DFT results

compound & symmetry & system & method & result \\
\hline
Hf3SnSe8 & P2/m & - & r2SCAN+D3(BJ) & V/N 25.8 Å³/atom \\
Pb4SSe3 & Pmm2 & In substituting for Pb (site 3 of 3), 12.5% In & DFT-LDA & theoretical occupied-unoccupied gap 0.000 eV \\
RbPdF6 & R-3m & (11-20) surface, 11.6 Å film & HSE06 hybrid DFT & theoretical bandgap energy 0.00 eV \\
RhP3 & Im-3 & S substituting for P, 1 in 24 & rMS-RPBEl & electronic density of states near the Fermi level (within about 0.4 eV) 0.255 states/eV per atom \\